| Compound | Case | Functional | Remark | Highest single-atom hydrogen recoil energy in the target [eV] |
|---|---|---|---|---|
| β-Si3N4(0001) surface with 6.0 NH2/nm² and 6.0 NH/nm² | one impact of a neutral 25 eV Ar atom, incident along the normal, aimed at a point 0.1 Å from the highest Si atom, on a line that passes 0.52 Å from H 0.9 Å above the top and 0.98 Å from N at the top, slab at 0 K | r2SCAN molecular dynamics | one trajectory, not a mean | 3.22 |